Compound & Space group & Theory & Shear modulus (Hill average) [GPa] & Young's modulus (Hill average) [GPa] & Elastic constant C11 [GPa] & Elastic constant C12 [GPa] & Elastic constant C13 [GPa] \\
\hline
Ba$_{2}$CaS$_{3}$ & P-3m1, No. 164 & PBEsol & 28.59 & 72.11 & 83.05 & 29.13 & 36.61 \\